DFT results

formula  method  remark  defect segregation energy with respect to bulk NiSi2 (negative = bound) [eV]
diffusion of the pair of substitutional Sn and a vacancy on Si sites along the Σ11 (113)[1-10] symmetric tilt grain boundary in fluorite NiSi2  DFT (PBEsol)  not checked against measurements  -1.53